Computed values

Within r2SCAN, YNiPt$_{4}$ (P-6m2) is found to have an average volume per atom of 17 Å³ per atom.